First-principles data

Crystal & Space group & Functional & Shear modulus G [GPa] & Young's modulus E [GPa] \\
\hline
W₂Mn₂CaSr₃O₁₂ & P1 & r2SCAN+U & 64 & 167 \\
Li3Pd2Ga4 & P-3m1 & r²SCAN & 35 & 92 \\
manganese sulfide & P3̄m1 & r2SCAN+rVV10 & 18 & 50 \\
MoZnN₂ & P6₃mc & r²SCAN & 125 & 323 \\
CuMnRh2O5 & P-6m2 & r2SCAN+U & 50.5 & 140 \\
KCo3Ru4O12 & P-1 & r²SCAN & 52 & 137 \\
Co₂Mn₃SiO₁₂H₂ & Pm & r2SCAN+rVV10 & 157 & 383 \\
MoAlBeO₄ & Pnma & r2SCAN+U & 120 & 304 \\
Bi₁₂Mn₆Mg₆BaCs₅ & Pmmm & r²SCAN & 12 & 31 \\
AlIr₄Fe₂Mg & I4₁/amd & r²SCAN & 122 & 311 \\
germanium tetrafluoride & I4̄3m & r²SCAN & 5 & 12 \\
Si₂B₁₁P & Cm & r²SCAN & 172 & 394 \\
CsSbTe₂ & R3̄m & r2SCAN+rVV10 & 17 & 42 \\
CrAl₃O₆ & P321 & r2SCAN+U & 151 & 375 \\
VTi₃Ca₃SrN₈ & P2₁/m & r²SCAN & 47 & 126 \\
BCN & P3̄m1 & r²SCAN & 419 & 926 \\
GeSiO4 & P2/c & r²SCAN & 186 & 460 \\
CoMn₆Nb₄Si & P3̄m1 & GGA-PBEsol & 112 & 295 \\
Ga₄CrV₇N₄ & P3̄m1 & r²SCAN & 114 & 279 \\
zincblende beryllium telluride & - & r²SCAN & 43 & 103 \\
GaPd₂Co₂As & Amm2 & r²SCAN & 41 & 113 \\
CrFeB8 & P21/c & r²SCAN & 244 & 562 \\
V₃BO₆ & Pnma & r2SCAN+U & 102 & 262 \\
MoFe₃O₆ & R3 & r2SCAN+U & 83 & 221 \\